Computed values

Formula  Theory  Remark  Activation energy for adatom hopping along the easiest direction [eV]
a single Ir adatom on Mo(110) under 3% of biaxial compression  r²SCAN+rVV10  not checked against measurements  0.837
single Rh adatom on Rh(111) with 1/4 ML of adsorbed C  GGA-PBEsol  not checked against measurements; the search for paths was incomplete; the added element's arrangement is assumed  1.614